Computed values

crystal & space group & system & theory & result \\
\hline
CsCdF3 & R-3m & Ba substituting for Cs, under +3% of biaxial strain in the (111) plane (on the ordered crystal's own axes), 1 in 8 & PBE & a 6.640 Å; unit-cell parameter c 7.716 Å; average distance from the dopant site to its 12 nearest neighbors 3.024 Å; ΔV_atom/V_atom 0.403 % \\
Ge1 Mg4 N8 Si2 Sn1 & P1 & - & MACE-MPA-0 (machine-learned potential) & bulk elastic modulus 146 GPa \\